Computed values

compound, system, method, remark, substrate work function before coating [eV]
unmodified molybdenum (110), "ordered monolayer of the alcohol C8H18O (R-OH → RO* + ½ H2, R = octyl), grafting density 4.77 molecules/nm², 1 per simulation cell", optB88-vdW on rev-vdW-DF2 geometries, not checked against measurements; noisy by about 0.05 eV, 4.84
unmodified copper (100), "ordered monolayer of the alcohol C4H10O (R-OH → RO* + ½ H2, R = butyl), grafting density 5.26 molecules/nm², 2 per simulation cell", optB88-vdW on rev-vdW-DF2 geometries, not checked against measurements; noisy by about 0.05 eV, 4.83
"bare θ-TaN(0001), ending in Ta", "ordered monolayer of the amine C6H7N (R-NH2 → RNH2*, R = phenyl), grafting density 3.36 molecules/nm², 1 per simulation cell", optB88-vdW on rev-vdW-DF2 geometries, not checked against measurements; noisy by about 0.05 eV, 5.26
bare Ir(111), "ordered monolayer of the carboxylic acid C12H25NO2 (R-COOH → RCOO* + ½ H2, R = 11-aminoundecyl), 4.49 molecules per nm², 2 per cell", BEEF-vdW on rev-vdW-DF2 geometries, not checked against measurements, 5.72
bare Ti(0001), "ordered monolayer of the amine C18H39N (R-NH2 → RNH2*, R = octadecyl), 4.49 molecules per nm², 1 per cell", r2SCAN+rVV10 on rev-vdW-DF2 geometries, not checked against measurements; r2SCAN+rVV10's magnetism here may be an artefact, 4.62
bare NiAl(110), "ordered monolayer of the carboxylic acid C7H6O2 (R-COOH → RCOO* + ½ H2, R = phenyl), 3.46 molecules per nm², 2 per cell", optB88-vdW on rev-vdW-DF2 geometries, not checked against measurements; noisy by about 0.05 eV, 4.88
unmodified TiN (100) surface, "ordered monolayer of the amine C4H11N (R-NH2 → RNH2*, R = butyl), grafting density 3.74 molecules/nm², 1 per simulation cell", optB88-vdW on rev-vdW-DF2 geometries, not checked against measurements; noisy by about 0.05 eV, 3.20
unmodified nickel (111), "ordered monolayer of the sulfonic acid C6H6O3S (R-SO3H → RSO3* + ½ H2, R = phenyl), grafting density 4.81 molecules/nm², 2 per simulation cell", optB88-vdW on rev-vdW-DF2 geometries, not checked against measurements; noisy by about 0.05 eV, 5.38
unmodified ZrN (100) surface, "ordered monolayer of the phosphonic acid C4H11O3P (R-PO(OH)2 → RPO3H* + ½ H2, R = butyl), grafting density 3.18 molecules/nm², 1 per simulation cell", optB88-vdW on rev-vdW-DF2 geometries, not checked against measurements; noisy by about 0.05 eV, 2.70
adsorbate-free β-phase Mo2N(001), "ordered monolayer of the thiol C6H6S (R-SH → RS* + ½ H2, R = phenyl), grafting density 3.69 molecules/nm², 2 per simulation cell", BEEF-vdW on rev-vdW-DF2 geometries, not checked against measurements; r2SCAN+rVV10's magnetism here may be an artefact, 4.06
unmodified tantalum (110), "ordered monolayer of the thiol C11H24OS (R-SH → RS* + ½ H2, R = 11-hydroxyundecyl), grafting density 5.21 molecules/nm², 2 per simulation cell", optB88-vdW on rev-vdW-DF2 geometries, not checked against measurements; noisy by about 0.05 eV, 4.99
unmodified platinum (111), "ordered monolayer of the phosphonic acid C8H19O3P (R-PO(OH)2 → RPO3H* + ½ H2, R = octyl), grafting density 5 molecules/nm², 1 per simulation cell", rev-vdW-DF2, not checked against measurements, 5.98
"bare WC(0001), ending in W", "ordered monolayer of the carboxylic acid C13H26O2 (R-COOH → RCOO* + ½ H2, R = dodecyl), grafting density 5.47 molecules/nm², 2 per simulation cell", rev-vdW-DF2, not checked against measurements, 5.15